DFT results

Crystal  Functional  Result
fcc Al(111) on hexagonal Li3P(10-10), coincidence cell 3  r²SCAN+rVV10  shortest interatomic distance across the interface 2.53 Å; interface dipole (ID) 2.21 eV
tetragonal Pt3Ge(211) on rock-salt MgO(100)  r²SCAN+rVV10  shortest interatomic distance across the interface 1.95 Å; interface dipole (ID) 1.79 eV
cubic TaC(100) on orthorhombic BaB2Se6(001)  r²SCAN+rVV10  shortest interatomic distance across the interface 2.69 Å; interface dipole (ID) -0.263 eV
orthorhombic SrRuO3(100) on spinel Mg2GeO4(110)  r²SCAN+rVV10  shortest interatomic distance across the interface 1.79 Å; interface dipole (ID) -0.774 eV
fluorite-type NiSi2(111) on cubic BAs(111)A, coincidence cell 3  r²SCAN+rVV10  shortest interatomic distance across the interface 2.04 Å; interface dipole (ID) -0.416 eV
trigonal PtSe2(0001) on rhombohedral KLaTe2(11-20)  r²SCAN+rVV10  shortest interatomic distance across the interface 3.15 Å; interface dipole (ID) 0.776 eV
Fm-3m Pt(110) on Pnma SrIn2O4(001)  r²SCAN+rVV10  shortest interatomic distance across the interface 2.01 Å; interface dipole (ID) 1.19 eV
cubic HfRu(110) on orthorhombic MoO3(100)  r²SCAN+rVV10  shortest interatomic distance across the interface 2.04 Å; interface dipole (ID) -2.03 eV
rutile IrO2(110) on cubic BaF2(111), coincidence cell 2  r²SCAN+rVV10  shortest interatomic distance across the interface 2.00 Å; interface dipole (ID) 1.34 eV
fcc Al(100) on cubic BaS(100)  r²SCAN+rVV10  shortest interatomic distance across the interface 2.46 Å; interface dipole (ID) 1.97 eV
orthorhombic YSi(001) on tetragonal GeO2(101), coincidence cell 2  r²SCAN+rVV10  shortest interatomic distance across the interface 1.79 Å; interface dipole (ID) -2.25 eV
Pnma TiSi(001) on P63mc AlN(0001)A, fit 2  r²SCAN+rVV10  shortest interatomic distance across the interface 1.89 Å